Simulation summary

N12 run on ZrNiAuAl (space group P-3m1, No. 164), (10-10)-oriented surface, 3.7 Å film (remark: doubtful: it includes the strain energy of another functional's geometry) finished: surface energy = 2.14 J/m²
PBEsol+SOC run on Rh2O3(II)-type aluminum oxide, vanadium-for-Al substitution, 12.5% V (remark: doubtful) finished: theoretical largest gap near E_F = 2.563 eV [experimental value: undoped Al2O3 (phase not stated): band gap 8.8 eV (direct)]
rev-vdW-DF2 run on ZrGeSSe3 (space group P1, No. 1) finished: average distance d_avg from Ge to the 6 nearest atoms = 2.674 angstrom
HSE06+D3 run on ZrPt2S6 (space group C2/m, No. 12) finished: mean atomic volume = 20.3 Å³/atom
DFT-r2SCAN run on barium magnesium fluoride (space group Cmc2_1, No. 36), (010)-oriented surface, 14.6 Å film finished: EA = 0.91 eV
DFT-PBEsol run on ε-titanium monoxide, point defect Na_Ti (6-fold site), 1 in 18 finished: DOS within ~0.4 eV of E_F = 0.219 states/eV per atom
r2SCAN-L run on β-Y2Si2O7 (space group C2/m), Na substituting for Y, 1 in 6 finished: total spin moment per cell = 2 Bohr magnetons, highest spin moment of any atom = 0.280 Bohr magnetons
r2SCAN+SOC run on HfTiAg2 (space group P4mm, No. 99) finished: DOS within ~0.2 eV of E_F = 0.550 states/eV per atom, mean Fermi velocity ⟨v_F⟩ = 4.061 10⁵ m/s